TlCl (Fm$\bar{3}$m, #225) / GW (G0W0@r²SCAN) / calculated lowest direct band-gap energy E$_{dir}$: 3.949 eV; vs observed: TlCl (CsCl structure, Pm-3m): smallest direct gap = 3.41 eV (4.2 K, X6+ to X6-)